Computed values

When the reaction RuO3(OH)* + H2 → (RuO3(OH)·H2)* (with its H-H bond parted) on amorphous Al2O3 with 7.2 OH per nm², carrying the product of O-H* + RuO4 → O-RuO3(OH)* (1.11 nm² cell, gas at 10 Pa) is calculated with transition-state theory on HSE06-D3(BJ)//r2SCAN+rVV10 (remark: not checked against measurements; its electronic state is in doubt; one patch of a glass that a learned potential made; the slab has a lower form), the Arrhenius activation energy referenced to the adsorbed state at 250 °C is 0.13 eV and the log k (base 10, k in s⁻¹) for the surface reaction from the adsorbed state at 250 °C is 9.9.
We ran transition-state theory on ωB97M-V//r2SCAN+rVV10 on the reaction iPrOH → OiPr* + H* (by O-H scission, opening one of the surface's Si-O bonds; iPrOH = isopropanol) on amorphous SiO₂ with 4.1 OH/nm² (1.45 nm² cell, gas at 10 Pa) (remark: r2SCAN+rVV10 missed its lab check on sticking probabilities; a higher saddle may lie on the way; a lower path may exist; one patch of a glass that a learned potential made; the slab has a lower form; with estimated vibrations) and found that its Arrhenius activation energy referenced to the adsorbed state at 250 °C is 1.39 eV, its log k (base 10, k in s⁻¹) for the surface reaction from the adsorbed state at 250 °C is -0.4, its lg(k_rev/s⁻¹), T = 250 °C is 1.0 and its log10(r_fwd / s⁻¹) per site at 250 °C, reverse reaction neglected is -3.9.
We ran transition-state theory on r2SCAN+rVV10 on the reaction Ru(EtCp)(dmpd) → C14H19Ru* + H* (by C-H scission; Ru(EtCp)(dmpd) = (2,4-dimethylpentadienyl)(ethylcyclopentadienyl)ruthenium) at a full inhibitor layer of acetylacetone (enol) (bound by Hacac → C5H7O2* + ½ H2; 2.5 per nm²), less one molecule per cell, on bare Ru(0001) (1.57 nm² cell, gas at 10 Pa) (remark: not checked against measurements; with estimated vibrations) and found that its Arrhenius activation energy referenced to the adsorbed state at 250 °C is 0.38 eV, its log10 of the forward prefactor in s⁻¹ at 250 °C, with the adsorbed state as the initial state is 14.0, its log k (base 10, k in s⁻¹) for the surface reaction from the adsorbed state at 250 °C is 10.4, its lg(k_rev/s⁻¹), T = 250 °C is 4.2 and its log10 of the reaction probability per surface collision at 250 °C is -0.1.
We ran transition-state theory on ωB97M-V//r2SCAN+rVV10 on the reaction N-H* + BCl3 → N-BCl2* + HCl on amorphous Si3N4 with 4.3 NH2 and 4.3 NH per nm² (1.16 nm² cell, gas at 10 Pa) (remark: r2SCAN+rVV10 missed its lab check on sticking probabilities; includes a surface proton's move; its edge-sharing tetrahedra may be unusually reactive; one patch of a glass that a learned potential made; the slab has a lower form) and found that its Arrhenius activation energy referenced to the adsorbed state at 250 °C is 0.53 eV and its log k (base 10, k in s⁻¹) for the surface reaction from the adsorbed state at 250 °C is 6.9.
When the reaction [C4H9S]* + WCl5 → Cl* + [C4H9S]WCl4 at a full inhibitor layer of butanethiol (bound by BuSH → C4H9S* + ½ H2; 5.6 per nm²) on clean TiN(100) (1.78 nm² cell, gas at 10 Pa) is calculated with transition-state theory on r2SCAN+rVV10 (remark: not checked against measurements; from a constrained structure, not a true saddle; other bonds change too; the reference layer relaxed to a lower form; the top may be a constrained point on the way into the layer; with estimated vibrations), the Arrhenius activation energy referenced to the adsorbed state at 400 °C is 2.64 eV, the log10 of the forward prefactor in s⁻¹ at 400 °C, with the adsorbed state as the initial state is 12.2, the log k (base 10, k in s⁻¹) for the surface reaction from the adsorbed state at 400 °C is -7.6 and the log10 of the reaction probability per surface collision at 400 °C is -20.7.
We ran transition-state theory on optB88-vdW//r2SCAN+rVV10 on the reaction AlMe2(OiPr) → AlMe(OiPr)* + Me* (AlMe2(OiPr) = isopropoxodimethylaluminium) at a full inhibitor layer of acetylacetone (enol) (bound by Hacac → C5H7O2* + ½ H2; 2.7 per nm²), less one molecule per cell, on clean (111) surface of copper (1.48 nm² cell, gas at 10 Pa) (remark: not checked against measurements; a lower path may exist; from a constrained structure, not a true saddle; the inhibitors move aside, over an unknown barrier; with estimated vibrations) and found that its Arrhenius activation energy referenced to the adsorbed state at 250 °C is 1.12 eV, its log k (base 10, k in s⁻¹) for the surface reaction from the adsorbed state at 250 °C is 2.3, its lg(k_rev/s⁻¹), T = 250 °C is 10.6 and its log10(r_fwd / s⁻¹) per site at 250 °C, reverse reaction neglected is 2.3.
When the reaction O-[C4H12NSi]* + Zr(NMe2)4 → O-Zr(NMe2)3* + [C4H12NSi]NMe2* (Zr(NMe2)4 = tetrakis(dimethylamido)zirconium) at a full inhibitor layer of bis(dimethylamino)dimethylsilane (bound by SiMe2(NMe2)2 + H* → SiC4H12N* + C2H7N; 2.3 per nm²) on hydroxylated m-ZrO₂(1̄11), bridging OH coverage 4.5 nm⁻² (1.33 nm² cell, gas at 10 Pa) is calculated with transition-state theory on r2SCAN+rVV10 (remark: not checked against measurements; from a constrained structure, not a true saddle; the reference layer relaxed to a lower form; with estimated vibrations), the Arrhenius activation energy referenced to the adsorbed state at 250 °C is 3.84 eV, the log10 of the forward prefactor in s⁻¹ at 250 °C, with the adsorbed state as the initial state is 6.8, the log k (base 10, k in s⁻¹) for the surface reaction from the adsorbed state at 250 °C is -30.2 and the log10 of the reaction probability per surface collision at 250 °C is -44.3.
We ran transition-state theory on rev-vdW-DF2//r2SCAN+rVV10 on the reaction HfCl4 → HfCl3* + Cl* at a full inhibitor layer of butanethiol (bound by BuSH → C4H9S* + ½ H2; 6.1 per nm²), less one molecule per cell, on clean (0001) surface of cobalt (1.47 nm² cell, gas at 10 Pa) (remark: not checked against measurements; from a constrained structure, not a true saddle; the top may be a constrained point on the way into the layer; with estimated vibrations) and found that its Arrhenius activation energy referenced to the adsorbed state at 250 °C is 1.15 eV, its log k (base 10, k in s⁻¹) for the surface reaction from the adsorbed state at 250 °C is 1.0, its lg(k_rev/s⁻¹), T = 250 °C is 2.2 and its log10(r_fwd / s⁻¹) per site at 250 °C, reverse reaction neglected is -8.9.